Computed values

trigonal manganese silicon telluride (Mn3Si2Te6) (space group #163) by r2SCAN+rVV10 → net magnetic moment μ 0.5 μB per atom
Sr4RuO6 (space group R-3c) by r2SCAN → net magnetic moment μ 0.0 μB per atom
monoclinic PuBr3·6H2O (space group #13) by r2SCAN+rVV10 → net magnetic moment μ 0.2 μB per atom
orthorhombic InTi2Zn2 (space group #65) by r2SCAN → net magnetic moment μ 0.0 μB per atom